Q: What does WC give for La2AlLuO6 (space group Pm) (remark: doubtful)?
A: The directional harmonic mean hole mass ⟨1/mh*⟩⁻¹ is 1.957 m0.

Task: estimate the PBEsol+D3(BJ) result for monoclinic C6N4 (space group No. 14) (P = 2 GPa).
Answer: calculated band gap 2.03 eV

Task: estimate the MACE-MPA-0 (machine-learned potential) result for Cu4Zr2Te5S (space group Cm).
Answer: atomic volume 24.7 Å^3/atom

Q: What does DFT (r2SCAN) give for tetragonal SnZnCdSe4 (space group No. 82)?
A: The formation energy from the elements is -0.62 eV per atom.